Computed values

We ran PBE0 on C18H16Cl2N4O2S2 (space group P-1, triclinic) and found that its calculated E_gap is 4.3 eV. We ran vdW-DF-C09 on PtCoNi (space group P3m1, trigonal) (remark: doubtful: it includes the strain energy of another functional's geometry) and found that its formation energy from the elements is 0.1 eV/atom. We ran HSE on Hg2GaAlCl4 (space group Cm, monoclinic) (remark: doubtful: it includes the strain energy of another functional's geometry) and found that its formation energy from the elements is -1.0 eV/atom. When Ba3CaRh2O8 (space group P-3m1, trigonal) is calculated with MS-PBEl, the maximum local spin moment is 0.559 μB. When Zr2NiAs2 (space group P6_3/mmc, hexagonal) is calculated with PET-OMat-S (machine-learned potential), the bulk modulus is 128 GPa. We ran GGA-PBEsol on BaAg2HfSe4 (space group I222, orthorhombic) and found that its calculated minimum vertical band gap is 0.920 eV. We ran BLYP on CoPt2Zn (space group P4mm, tetragonal) and found that its calculated E_gap is 0.0 eV. When Ag5HCl4 (space group I4/mmm, tetragonal) is calculated with GGA-PBEsol (remark: without LO-TO splitting), the highest Γ-point phonon frequency is 1722 cm⁻¹.